r2SCAN gives HfZrGe2Sb2 (P4mm) a stiffness matrix element C11 of 192 GPa, a stiffness matrix element C12 of 65.8 GPa, a stiffness matrix element C13 of 57.5 GPa, a stiffness matrix element C33 of 218 GPa, a stiffness matrix element C44 of 79.2 GPa and a stiffness matrix element C66 of 106 GPa.
r²SCAN+rVV10 predicts that C11H13NO (P2_1) has a stiffness matrix element C46 of -0.4 GPa.
r2SCAN predicts that NaSb5O8 (P-1) has a stiffness matrix element C44 of 25.4 GPa, a stiffness matrix element C55 of 14.4 GPa, a stiffness matrix element C66 of 17.3 GPa, a stiffness matrix element C14 of 2.0 GPa, a stiffness matrix element C15 of 4.6 GPa and a stiffness matrix element C16 of 15.3 GPa.
r²SCAN+rVV10 gives ZnIn2TeS3 (P2/m) a stiffness matrix element C11 of 88.6 GPa, a stiffness matrix element C12 of 34.0 GPa, a stiffness matrix element C13 of 13.9 GPa, a stiffness matrix element C22 of 96.5 GPa, a stiffness matrix element C23 of 19.0 GPa and a stiffness matrix element C33 of 44.4 GPa.